Calculated properties

- Re at the Σ7 (321)/[1̄11] symmetric tilt GB in bcc Mo, one solute per 0.93 nm² of boundary area: PBEsol (remark: the same calculation in r2SCAN missed its lab check) energy change on moving the solute from a substitutional site in bulk Mo to the most stable segregation site -0.34 eV
- Mg at the Mo/TiN coincidence phase boundary, (110) plane of Mo against the Ti-terminated (111) plane of TiN, substituting on the most compressed Mo site, one solute atom per 0.98 nm², matched at 14:13 surface cells, rotated by 0.8°, TiN strained by 0.2% and -2.7%: r2SCAN (remark: not checked against measurements; an idealized interface, with no sites tried inside the TiN) E_seg vs. substitutional solute in bulk Mo (E_seg < 0: segregation favored) 0.30 eV